Calculated properties

amorphous indium zinc oxide with an atomic In:Zn ratio of 1:2, Zn atom (neighbours O at 1.95, 1.98 and 1.99 Å; nearest metal Zn at 2.65 Å; 2.04 Å from the defect) at an O vacancy holding one H (charge 0; as H on metal; the missing O was bonded to 1 In and 3 Zn; nearest metals Zn at 2.0 Å, Zn at 2.2 Å, Zn at 2.3 Å, In at 2.4 Å and Zn at 2.7 Å)
functional: r²SCAN
remark: a learned potential made the glass; it may ionize in a larger cell; this form is never the stable one in HSE06
net s spin on the atom (in its PAW sphere): 0.052 electrons
net p spin on the atom (in its PAW sphere): 0.053 electrons
net d spin on the atom (in its PAW sphere): 0.011 electrons

HfZrO4 (Pc), W on Hf's site, net spin 1 μB at charge -3 and 0 μB at charge -4
functional: HISS + one-dimensional multiphonon theory with HSE06 coupling
remark: the repulsion is overstated; such values missed their lab check badly, and real capture can be far faster
direct multiphonon capture cross-section at 300 K (electron capture at charge -3): 2.5e-22 cm²

Ga₂O₃ with an amorphous structure, O atom (bonded to 3 Ga at 1.85 to 1.93 Å) (the higher in coupling of 2 such), undefected host, quenched structure no. 3
functional: HSE06 on r2SCAN geometries
remark: such values missed their lab check; a learned potential made the glass
quadrupole coupling C_Q of ¹⁷O: 6.07 MHz

WO3 (P21/c), H on O's site, on the 4e site with 2 W neighbours at a mean 1.91 Å, in the growth that favours it most, with chemical potentials relative to the elements of -0.71 eV for H and -2.3 eV for O
functional: r2SCAN with HSE06 band edges + a hydrogenic model with r2SCAN's band mass
remark: a lower state may be missing; not checked against measurements
formation energy with Fermi level at valence band top (charge 0): 2.26 eV

amorphous SiO2 with 4.1 OH per nm², band of the symmetric C-H stretch of CH3 bonded to C (one mode per cell) at the reacting site after the step O-H* + Si(nPr)(OMe)3 → O-Si(nPr)(OMe)2* + MeOH, 1.5 nm² cell
functional: r2SCAN+rVV10
remark: such values missed their lab check in r2SCAN+rVV10; one small patch, and a learned potential made the glass; the product may have lower forms
harmonic wavenumber: 3017 cm-1
anharmonic wavenumber (Morse estimate): 2888 cm-1
harmonic wavenumber with D in place of H: 2167 cm-1

the reaction SiI3* → SiI2* + I* on Si-terminated Mo3Si(110)
functional: rev-vdW-DF2
remark: not checked against measurements
reaction energy (each species adsorbed separately): -0.14 eV

amorphous SiCN:H dielectric whose H atomic fraction is 21% (represented by Si₄₆N₃₂C₂₆H₂₈), one H2 molecule, activated complex at the bottleneck of one simulation box, ring composition Si6C4N2, nearest atom of the unperturbed glass 1.34 Å from the center, minimum guest–host separation r(H···H) = 1.66 Å
functional: r2SCAN+rVV10
remark: the glass is a bond-switching model; for the intact gas, which may also react with the glass
Bader charge of the molecule: -0.05 e
bond length in the molecule: 0.741 Å
largest displacement of an atom of the glass: 0.57 Å
strain energy of the glass: 0.48 eV

wurtzite AlN with Zr on 6.25% of the cation sites and compensating vacancies on 2.08% of the cation sites, (0001) film at -3% biaxial strain, one quasi-random Al44Zr3N48 cell
functional: r2SCAN+rVV10
remark: this method missed its lab check
optical permittivity perpendicular to c: 4.41
optical permittivity along c: 4.68

one added water molecule (whole or as two hydroxyls) in amorphous Ga-Zn oxide (Ga:Zn = 5:1), at a site beside a void where it rests at charge 0 as two hydroxyls, with O bonded to Ga at 1.93 Å, Ga at 2.10 Å, and O bonded to Ga at 1.90 Å, Ga at 1.97 Å
functional: HISS
remark: a learned potential made the glass; not checked against measurements, and a related check on crystals missed; one site in one model
energy as two hydroxyls less that as the whole molecule: -0.06 eV

bare Ru(0001), reaction RuO4 → RuO3* + O* at a full inhibitor layer of (dimethylamino)trimethylsilane (bound by SiMe3(NMe2) → SiC5H14N* + ½ H2; 1.9 per nm²), 1.57 nm² cell, gas at 10 Pa
functional: transition-state theory on optB88-vdW//r2SCAN+rVV10
remark: not checked against measurements; from a constrained structure, not a true saddle; the inhibitors move aside, over an unknown barrier; with estimated vibrations
log10 of the reaction probability per collision (250 °C): 0.0

intermediate in the gas-phase ligand-exchange reaction TaCl₅ + AlH₃ → TaHCl₄ + AlH₂Cl, singlet, with both the reactant and the product bonds
functional: ωB97X-D3(BJ)
Ta-Cl distance (bond that the reaction breaks): 2.55 Å
Ta-Cl Mayer bond order (bond that the reaction breaks): 0.54
Al-H distance (bond that the reaction breaks): 1.71 Å
Al-H Mayer bond order (bond that the reaction breaks): 0.39
Ta-H distance (bond that the reaction forms): 1.89 Å
Ta-H Mayer bond order (bond that the reaction forms): 0.51

non-polar orthorhombic (Pbcn) HfO2 with Si on 3.12% of the cation sites and uncompensated vacancies on 3.12% of the O sites, stress-free, one quasi-random Hf31SiO62 cell
functional: r2SCAN+rVV10
effective coordination number of Si: 2.0
mean bond length of Si: 1.785 Å
effective coordination number of Hf: 5.7
mean bond length of Hf: 2.076 Å
effective coordination number of O: 2.9
mean bond length of O: 2.069 Å

ion-pair production in the gas phase (e + MoFCl₄ → MoFCl₃⁺ + Cl⁻ + e)
functional: ωB97M-V//ωB97X-D3(BJ)
remark: not checked against measurements
thermochemical threshold energy at 0 K: 7.45 eV

Pb adatom on freestanding N-doped divacancy graphene with 4 N atoms substituted at the vacancy edge, in its adsorbed configuration
functional: r2SCAN+rVV10
Bader charge of Pb: 1.24 e
Hirshfeld moment of Pb: 0.00 μB
net spin moment: 0 μB
shortest Pb-N distance: 2.34 Å

W2C (P-31m), interstitial Cu
functional: optB86b-vdW on r2SCAN geometries
remark: not checked against measurements
solution energy (against bulk Cu): 3.18 eV

gaseous TeF2, name: tellurium difluoride
functional: ωB97M-V//ωB97X-D3(BJ)
Te 5p share of the orbital emptied by vertical ionization: 86 %
F 2p share of the orbital emptied by vertical ionization: 12 %
root-mean-square radius of the orbital emptied by vertical ionization: 1.6 Å

single Ti atom on unsupported pristine trigonal-prismatic (1H) monolayer MoS₂ at 2% equibiaxial tensile strain, as adsorbed, periodic sheet model with 81 atoms
functional: HSE06+rVV10 on r2SCAN+rVV10 geometries
highest filled level relative to the vacuum (on the atom's side): -4.37 eV
lowest empty level relative to the vacuum (on the atom's side): -4.03 eV

single phosphorus atom on the (111) face of nickel
functional: transition-state theory on r2SCAN+rVV10 with RPBE's prefactor
remark: this method missed its lab check on barriers
rate per path of hopping in the easiest direction (25 °C): 2.5e+09 s⁻¹
rate per path of hopping in the easiest direction (100 °C): 1.1e+10 s⁻¹
rate per path of hopping in the easiest direction (250 °C): 6.4e+10 s⁻¹
rate per path of hopping in the easiest direction (400 °C): 1.7e+11 s⁻¹

fluorinated monoclinic HfO₂(1̄11) surface at a F coverage of 18.3 nm⁻², ligand transfer F* + Sn(acac)2 → acac* + SnF(acac), which hands acac to a top Hf atom (originally bonded to 5 F and 3 O), 1.31 nm^2 surface supercell
functional: ωB97M-V//r2SCAN+rVV10
remark: not checked against measurements; the starting site has a lower form; the surface is metastable, as it has a lower form
adsorption energy before reaction (negative if bound): -0.89 eV
reaction energy (from the separated reactants to the separated products): -0.82 eV
reaction energy (from the separated reactants to the adsorbed products, before desorption): -2.07 eV
desorption energy of the gaseous product: 1.25 eV

gas-phase ion-pair formation e⁻ + BH3(NHMe2) → BH2(NHMe2)⁺ + H⁻ + e⁻
functional: ωB97M-V//ωB97X-D3(BJ)
remark: not checked against measurements
thermochemical threshold energy at 0 K: 8.79 eV

amorphous In-Ga-Zn oxide (In:Ga:Zn = 2:1:2), In atom (neighbours O at 2.12, 2.16, 2.18, 2.19, 2.20 and 2.24 Å; nearest metal In at 3.14 Å; 5.31 Å from the defect) at an O vacancy (charge +1; the missing O was bonded to 1 In and 3 Zn; nearest metals In at 2.2 Å, Zn at 2.2 Å, Zn at 2.3 Å, Zn at 2.5 Å and Zn at 3.7 Å)
functional: HSE06 on r2SCAN geometries
remark: a learned potential made the glass; it may ionize in a larger cell; this form is never the stable one in HSE06
net s spin on the atom (in its PAW sphere): 0.004 electrons
net p spin on the atom (in its PAW sphere): 0.000 electrons
net d spin on the atom (in its PAW sphere): 0.000 electrons

SnCl₄ on unpassivated CoSi₂(111), Si-Co-Si trilayer-terminated, molecular adsorption, coverage 0.91 nm⁻²
functional: r2SCAN+rVV10
remark: not checked against measurements; partly dissociated, with a bond stretched by over 18%; at best metastable, as a reacted form is lower in r2SCAN+rVV10
adsorption energy (negative if bound): -1.84 eV

m-phase ZrO₂ with P21/c symmetry, cell relaxed to zero stress
functional: GGA-PBEsol
remark: not checked against measurements
energy relative to the polar Pca21 phase: -52.7 meV per formula unit

aqueous-phase ligand substitution step [SnF₂(OH)₄]²⁻ + HF ⇄ [SnF₃(OH)₃]²⁻ + H₂O
functional: PBE0-D3(BJ)/SMD//B3LYP-D4 with no outer waters
remark: not checked against measurements, and ωB97M-V/SMD's mean absolute error on binding constants is 8.1 log units
log10 of the equilibrium constant at 25 °C: 10.0